Within ωB97M-V//ωB97X-D3(BJ), gaseous InF3(PMe3) (name: trifluoro(trimethylphosphine)indium) is found to have a In 5s share of the extra electron's orbital in the relaxed anion of 46 %, a In 5p share of the extra electron's orbital in the relaxed anion of 26 %, a F 2p share of the extra electron's orbital in the relaxed anion of 20 %, a share of the extra electron's orbital in the relaxed anion that lies outside the free atoms' occupied shells of 5 % and a root-mean-square radius of the extra electron's orbital in the relaxed anion of 1.9 Å.